Simulation summary

DD-r2SCAN gives a substitutional Fe impurity at the Ge site in tetragonal germanium(IV) oxide (in its lowest form at each charge) (remark: the supercell may bias an open shell's anisotropy; not checked against measurements) a lowest principal value of the force dipole tensor at defect charge q = 0 (positive when it dilates the crystal) of -3.1 eV, an intermediate eigenvalue of the elastic dipole tensor in charge state 0 (positive for lattice expansion) of -2.5 eV and a largest principal value of the elastic dipole tensor in charge state 0 (positive for lattice expansion) of -0.9 eV.